{"formula": "La₂LuO₆Y", "sg": "P3m1", "xc": "SevenNet-l3i5 (machine-learned potential)", "shear modulus (Hill average) [GPa]": 23.99, "Young's modulus (Hill average) [GPa]": 67.67, "elastic constant C11 [GPa]": 198.3, "elastic constant C12 [GPa]": 136.8, "elastic constant C13 [GPa]": 89.41, "elastic constant C33 [GPa]": 145.3}